Compound, Symmetry, System, Theory, Remark, Result
Bi2MgMnO6, R3, -, r2SCAN+U and HSE06, -, maximum longitudinal piezoelectric stress coefficient 4.39 C m⁻²; longitudinal piezoelectric d constant maximised over direction 39.2 pC/N; largest shear piezoelectric strain coefficient 73.1 pC/N; magnitude of the piezoelectric charge constant under hydrostatic pressure 22.8 pC/N; maximum longitudinal piezoelectric voltage coefficient 74.3 mV m/N; maximum k_t² 26.0 %
ZnCuRhMg3Y3, "P-6, hexagonal", -, r2SCAN meta-GGA, -, plasma frequency along the a axis 2.9 eV; c-axis plasma frequency 4.7 eV
Ti2MgO5, "Cmc21, orthorhombic", hole carriers, HSE06 + spin-orbit coupling, -, thermopower S with 1e+18 carriers/cm³ at 600 K 782 μV K⁻¹; thermopower S with 1e+19 carriers/cm³ at 600 K 584 μV K⁻¹; thermopower S with 1e+20 carriers/cm³ at 600 K 386 μV K⁻¹; thermopower S with 1e+21 carriers/cm³ at 600 K 197 μV K⁻¹
In4Se3, "Pnnm, orthorhombic", hole carriers, HSE06 + spin-orbit coupling, -, maximum power factor divided by relaxation time at room temperature 3.3 ×10¹⁰ W/(m K² s); maximum power factor divided by relaxation time at 600 K 6.8 ×10¹⁰ W/(m K² s); maximum power factor divided by relaxation time at 900 K 11 ×10¹⁰ W/(m K² s)
WScN3, "P21/m, monoclinic", hole carriers, HSE06 + spin-orbit coupling, -, thermopower S with 1e+18 carriers/cm³ at 900 K 812 μV K⁻¹; thermopower S with 1e+19 carriers/cm³ at 900 K 614 μV K⁻¹; thermopower S with 1e+20 carriers/cm³ at 900 K 416 μV K⁻¹; thermopower S with 1e+21 carriers/cm³ at 900 K 223 μV K⁻¹
LaK2Cl5, "Pnma, orthorhombic", at 300 K, r2SCAN+rVV10, -, κL ∥ a (within one 100 nm grain) 0.61 W m-1 K-1; lattice thermal conductivity κL of an individual 100 nm crystallite along the b axis 0.83 W m-1 K-1; c-axis κph within one 100 nm crystallite 0.60 W m-1 K-1
ZrGeTeSe3, "Cmc21, orthorhombic", -, r2SCAN+rVV10 and r2SCAN, signs depend on the cell's orientation, piezoelectric constant d15 1.2 pC/N; piezoelectric constant d24 5.9 pC/N; piezoelectric constant d31 -3.3 pC/N; piezoelectric constant d32 6.9 pC/N; piezoelectric constant d33 0.2 pC/N
CuHf2Ge4, "Cmcm, orthorhombic", -, r2SCAN + spin-orbit coupling, "The undoped crystal's own electrons and holes change the coefficient by 10 μV/K or more up to 10²¹ per cm³ at 300 K, up to 10²¹ at 600 K and up to 10²¹ at 900 K, and the second set's often at heavier doping and lower temperature too. Those values hang on the overlap, and on giving electrons and holes the same relaxation time", ni(300 K) 3.8e+21 per cm³; ni(600 K) 3.8e+21 per cm³; ni(900 K) 3.9e+21 per cm³
BaGaAlO4, C2, -, r2SCAN meta-GGA, -, frequency of the strongest IR mode 736 cm^-1; maximum IR mode intensity 478 km/mol; total IR intensity 4129 km/mol; maximum polar LO phonon wavenumber 893 cm^-1
LaHICl, "P63mc, hexagonal", -, r2SCAN+rVV10, -, "single-axis rms displacement u_rms (La, 0 K) 0.036 Å; single-axis rms displacement u_rms (H, 0 K) 0.139 Å; single-axis rms displacement u_rms (I, 0 K) 0.042 Å; single-axis rms displacement u_rms (Cl, 0 K) 0.058 Å"
pyrochlore Lu2Ge2O7, Fd-3m, at 300 K, r2SCAN meta-GGA, -, third-order force as a percentage of the second-order force for classical thermal displacements 12; Γ_4ph as a percentage of Γ_total for heat-carrying phonons 13; percentage of κ_lat carried by phonon coherences 15
marcasite-type RuN2, -, at 300 K, r2SCAN meta-GGA, -, cutoff frequency for 50% of the phonon heat transport 123 cm^-1; cutoff frequency for 90% of the phonon heat transport 219 cm^-1
Ru2Ba3O9, "R-3c, rhombohedral", -, r2SCAN meta-GGA, -, "single-axis rms displacement u_rms (Ba, 298 K) 0.100 Å; single-axis rms displacement u_rms (Ru, 298 K) 0.078 Å; single-axis rms displacement u_rms (O, 298 K) 0.107 Å"
SnIn2CdAs4, "I-42m, tetragonal", -, r2SCAN+rVV10, -, DOS(EF) (with SOC) 0.001 per eV per atom
CdGa4Sb4S, R3m, -, r2SCAN+rVV10 and r2SCAN, -, effective LO phonon energy ħω_LO 29 meV
MnSO4, "Pmn21, orthorhombic", -, r2SCAN+U, -, average on-site harmonic force constant for manganese 120 N/m; average on-site harmonic force constant for sulfur 1233 N/m; average on-site harmonic force constant for oxygen 363 N/m
PbAs2O6, P-31m, -, r2SCAN meta-GGA, -, frequency of the strongest IR mode 496 cm^-1; maximum IR mode intensity 3461 km/mol; total IR intensity 7016 km/mol; maximum polar LO phonon wavenumber 756 cm^-1
LaAu3(CN)6·3H2O, "P63/mcm, hexagonal", -, r2SCAN+rVV10, -, "√⟨u_c²⟩ of O at 298 K 0.131 Å; u_rms,⊥c(O, 298 K) 0.240 Å; √⟨u_c²⟩ of N at 298 K 0.118 Å; u_rms,⊥c(N, 298 K) 0.171 Å; √⟨u_c²⟩ of H at 298 K 0.172 Å; u_rms,⊥c(H, 298 K) 0.260 Å"
SnSrP, "P4/nmm, tetragonal", -, r2SCAN + spin-orbit coupling, "The undoped crystal's own electrons and holes change the coefficient by 10 μV/K or more up to 10²¹ per cm³ at 300 K, up to 10²¹ at 600 K and up to 10²¹ at 900 K, and the second set's often at heavier doping and lower temperature too. Those values, of which some even have their sign reversed, hang on the overlap, and on giving electrons and holes the same relaxation time. r2SCAN can close a real gap. HSE06 gives these bands no gap", intrinsic electrical conductivity divided by the relaxation time at room temperature 340 ×10¹⁸ per Ω m s; intrinsic electrical conductivity divided by the relaxation time at 600 K 340 ×10¹⁸ per Ω m s; intrinsic electrical conductivity divided by the relaxation time at 900 K 330 ×10¹⁸ per Ω m s
BeZrSi, "P63/mmc, hexagonal", hole carriers, HSE06 + spin-orbit coupling, -, maximum power factor divided by relaxation time at room temperature 16 ×10¹⁰ W/(m K² s); maximum power factor divided by relaxation time at 600 K 28 ×10¹⁰ W/(m K² s); maximum power factor divided by relaxation time at 900 K 25 ×10¹⁰ W/(m K² s)
Mg3Ni2Ga, Fd-3m, -, r2SCAN meta-GGA, -, energy of the highest-frequency phonon mode 39 meV
B20 FeSi, -, -, r2SCAN meta-GGA, -, "single-axis rms displacement u_rms (Fe, 298 K) 0.058 Å; single-axis rms displacement u_rms (Si, 298 K) 0.066 Å"
ZrY3N4, "Cmmm, orthorhombic", -, r2SCAN meta-GGA, -, Tc (μ* = 0.10) 0.56 K; Tc (μ* = 0.16) 0.00 K
BiSr4AsO, "I4mm, tetragonal", -, r2SCAN + spin-orbit coupling, -, "thermoelectric power of the undoped crystal parallel to the a axis at 600 K -68 μV K⁻¹; thermoelectric power of the undoped crystal parallel to the a axis at 900 K -72 μV K⁻¹; thermopower S (undoped, c direction, 600 K) -932 μV K⁻¹; thermopower S (undoped, c direction, 900 K) -604 μV K⁻¹"